Simulation summary

[DFT (PBEsol)] ZrSnPtSe5S (Cm) (remark: doubtful: it includes the strain energy of another functional's geometry): ΔH_mix relative to ZrSnPtS6 (Cm) and ZrSnPtSe6 (Cm) = -0.144 meV atom⁻¹